Calculations on tetragonal Ga<sub>2</sub>InP<sub>2</sub>As in I-4m2, #119 (pressurized to 1.5 GPa) with GW (G₀W₀@r2SCAN) yield a calculated smallest valence-to-conduction band gap at the same k-point of 1.792 eV. Calculations on tetragonal InAg<sub>5</sub>F<sub>8</sub> in I-4, #82 with BLYP (remark: doubtful: the gap is so narrow that the bands may be crossed or inverted) yield a calculated smallest valence-to-conduction band gap at the same k-point of 0.270 eV.